{"compound": "orthorhombic Ir2Ga4In12O15", "space_group": "Pnn2, orthorhombic", "method": "DFT-r2SCAN", "electron band mass [m0]": 0.23}
{"compound": "AsS5Cl", "space_group": "P1", "method": "r²SCAN+rVV10", "electron band mass [m0]": 1.50}